Computed values

According to LAK on r2SCAN geometries, an O atom (bonded to 1 In, 1 Ga and 2 Zn; 2.92 Å from the defect) at an O vacancy (charge +2; the missing O was bonded to 1 In, 1 Ga and 2 Zn; nearest metals Zn at 2.1 Å, Zn at 2.2 Å, Ga at 2.2 Å, In at 2.3 Å and Ga at 2.9 Å) in amorphous InGaZnO4 (cooled at 3 K/ps) (remark: such values missed their lab check; a learned potential made the glass) has a ¹⁷O NMR quadrupolar coupling parameter C_Q of 2.86 MHz.